Computed values

DFT (PBEsol) run on SrY2S3 in P-3m1, Se dopant on a S site (next to 6 Y), 1-in-12 replacement finished: ΔE_sub = 0.7 eV
optB86b-vdW run on Ag2S3 in Fdd2, Cu substituting for Ag, 1 in 12 (remark: doubtful: it includes the strain energy of another functional's geometry) finished: ΔE_sub = -0.5 eV
DFT (r2SCAN) run on ilmenite NiTiO3 in R-3, P substituting for O, 1 in 24 (remark: not the ground state) finished: ΔE_sub = 6.4 eV
DFT (r2SCAN) run on B2 PdAl in Pm-3m, Nb substituting for Al, 1 in 16 (remark: doubtful) finished: ΔE_sub = 2.4 eV
mBEEF run on Ga4Al2P3Sb3 in P3m1, In dopant on a Ga site (site 4 of 4), 1-in-12 replacement (remark: doubtful: it includes the strain energy of another functional's geometry) finished: ΔE_sub = -0.1 eV
DFT (r2SCAN) run on MgLaAu4Zn2 in R-3m, Li substituting for Mg, 1 in 4 (remark: doubtful) finished: ΔE_sub = 0.0 eV
optPBE-vdW run on Mg3NiO4 in Pm-3m, Pd dopant on a Ni site, 1-in-8 replacement (remark: doubtful: it includes the strain energy of another functional's geometry) finished: ΔE_sub = 1.7 eV
rVV10 run on WMoSSe3 in Pmm2, Sb dopant on a S site, 1-in-8 replacement finished: ΔE_sub = 2.4 eV
hybrid DFT (HSE06) run on PbSn4Te5 in C2/m, Ag substituting for Sn (site 2 of 2), 1 in 12 (remark: doubtful: it includes the strain energy of another functional's geometry) finished: ΔE_sub = 0.4 eV
vdW-DF3-opt1 run on NaAgIn2Te4 in I-4, Pb dopant on an Ag site, 1-in-4 replacement (remark: doubtful: it includes the strain energy of another functional's geometry) finished: ΔE_sub = 0.6 eV
DFT (PBEsol) run on YPt6Ga in P4/mmm, Pd dopant on a Pt site (next to 2 Ga, 8 Pt and 2 Y), 1-in-24 replacement finished: ΔE_sub = 0.0 eV
DFT (r2SCAN) run on InGa5N5As in Cm, Sn dopant on a Ga site (site 2 of 5), 1-in-15 replacement finished: ΔE_sub = 1.9 eV
HSE06+D3(BJ) run on ScHCl in R-3m, W dopant on a Sc site, 1-in-8 replacement finished: ΔE_sub = 6.1 eV
DFT (PBEsol) run on SrMg4AgZn2 in R-3m, Cd dopant on an Ag site, 1-in-4 replacement finished: ΔE_sub = 0.2 eV
hybrid DFT (HSE06) run on Pd2AuAl in P4/mmm, Li dopant on a Pd site, 1-in-16 replacement (remark: doubtful: it includes the strain energy of another functional's geometry) finished: ΔE_sub = 0.5 eV
r2SCAN+SOC run on Sc10Sb3Te3 in P-62m, Bi dopant on a Sc site (next to 3 Sb, 2 Sc and 3 Te), 1-in-20 replacement (remark: doubtful: it includes the strain energy of another functional's geometry) finished: ΔE_sub = 2.1 eV
r2SCAN+rVV10 run on GeSe2 in I-42d, Te dopant on a Se site, 1-in-32 replacement (remark: doubtful: it includes the strain energy of another functional's geometry) finished: ΔE_sub = 0.5 eV
DFT (PBEsol) run on Rb2SrCdAs2 in P-4m2, In dopant on a Cd site, 1-in-4 replacement finished: ΔE_sub = 0.3 eV
hybrid DFT (HSE06) run on BaHf4S8 in R-3m, Cl dopant on a S site (site 2 of 2), 1-in-16 replacement (remark: doubtful: it includes the strain energy of another functional's geometry) finished: ΔE_sub = 0.7 eV
DFT (PBEsol) run on Ca2IrCuN in P4/mmm, Sb dopant on an Ir site, 1-in-6 replacement finished: ΔE_sub = 1.5 eV
DFT (r2SCAN) run on WMo3SSe7 in Pm, Sb substituting for Mo (site 1 of 3), 1 in 12 (remark: doubtful: it includes the strain energy of another functional's geometry) finished: ΔE_sub = 4.7 eV
DFT (r2SCAN) run on tetragonal scheelite BiVO4 in I4_1/a, Zn dopant on a Bi site, 1-in-4 replacement finished: ΔE_sub = 2.3 eV
DFT-LDA run on W3MoSe6Te2 in Pmm2, Sb dopant on a Te site, 1-in-4 replacement (remark: doubtful: it includes the strain energy of another functional's geometry) finished: ΔE_sub = 1.3 eV
PET-OMAD-S (machine-learned potential) run on YIrBi in P31m, Hf dopant on an Y site, 1-in-9 replacement finished: ΔE_sub = 0.7 eV